1. Ba2 Pd3 Sn1 [R-3m, #166]: r²SCAN Sn 5p electron count per atom (filled states) 3.4, Sn 5p-band center vs. EF (occupied states) -2.53 eV
2. I1 Te1 V1 [P2_1/m, #11]: r2SCAN+rVV10 I 5p electron count per atom (filled states) 5.3, centroid of the occupied I 5p PDOS (E_VBM = 0) -3.39 eV